First-principles data

Crystal; Symmetry; Method; Result
TlCu5S3; Cmcm, No. 63; HSE06 hybrid DFT; calculated Eg^dir 1.48 eV
PbZnH6F12; R-3, No. 148; r2SCAN+rVV10; magnetic moment 0.0 μB per atom
RbPt2IrSe6; C2/m; r2SCAN+rVV10; calculated E_gap 1.2 eV
Tl4MoO5; I-4; r2SCAN meta-GGA; magnetic moment 0.0 μB per atom
ZrCoSi; P-62m, No. 189; GGA-PBEsol; V/N 14 A^3/atom
Cs6Sb2Se7; P21/m, No. 11; HSE06+D3; formation energy -1.1 eV/atom
SnGe2; Imma, No. 74; r2SCAN meta-GGA; magnetic moment 0.0 μB per atom
Hf4TaN5; I4/mmm; r2SCAN meta-GGA; V/N 11 A^3/atom
NaLiCaI4; Pnma, No. 62; PBEsol, at the ground state's structure; estimated energy separation from the Ce³⁺ 5d state to the conduction band minimum 1.99 eV
YPd2Si(110) surface; Pnma, No. 62; r2SCAN meta-GGA; electron work function 4.0 eV
TaMo3N6(30-34) surface; P63/mcm, No. 193; r2SCAN meta-GGA; surface energy per unit area 2.2 J/m^2
Mg2CuIn8; P4/mmm; r2SCAN meta-GGA; mean energy for a set of vacant lattice sites 0.19 eV